| compound | symmetry | theory | remark | result |
|---|---|---|---|---|
| VMo₇Br₁₆Cl₈ | Cm | r2SCAN+U+rVV10 | the magnetic order is undecided | largest atomic moment 2.12 μB; magnetisation 0.06 T; lead of parallel spins over the best other order -102 meV per magnetic atom |
| Ca3Y4S8 | R-3m | r2SCAN meta-GGA | - | mean surface energy of the equilibrium shape 0.599 J/m²; share of the equilibrium shape on its main form of face 99 %; flatness of the equilibrium shape 1; elongation of the equilibrium shape 1.01; sphericity of the equilibrium shape 0.81; formation energy of a 5 nm particle -2.265 eV per atom |